compound & symmetry & system & functional & site spin magnetisation (Voronoi-cell integration) [electrons] & atomic s spin population ρs (PAW sphere) [electrons] & local p-channel spin population (PAW-sphere projection) [electrons] & d-orbital spin population in the atom's PAW sphere [electrons] \\
\hline
diamond cubic elemental silicon & - & interstitial C atom neighboring Sb at a substitutional site, charge 0, spin 1/2, about Cs symmetry, nucleus: Si with 4 Si at 2.34 to 2.36 Å, 5.69 Å from the atom with the most spin, mean of 2 alike & HSE06 & 0.011 & 0.002 & 0.003 & 0.001 \\
4H-carborundum & P63mc, No. 186 & Cr incorporated on the Si sublattice, 4H polytype, charge +1, spin 1/2, on the hexagonal site of Si, about C1 symmetry, nucleus: Cr with 4 C at 1.89 to 1.90 Å, part of the defect and with the most spin & HSE06 & 1.247 & 0.015 & -0.010 & 1.229 \\